Computed values

With LDA on r2SCAN+rVV10 geometries, we obtain for the W/o-Hf0.5Zr0.5O2/W stack in short circuit ((001)-oriented Pca2_1 film, (110)-oriented metal) (N = 8 cation planes, ordered alloy, bcc W strained to the film, abrupt monodomain model, polarization counted from cubic fluorite, pointing away from the bottom interface, one added O between cation planes 1 and 2 counted up from the bottom, one per 79 Å², neutral supercell) (remark: not checked against measurements) a defect formation energy of the additional O, from O2 at 0 K, without corrections of -1.35 eV.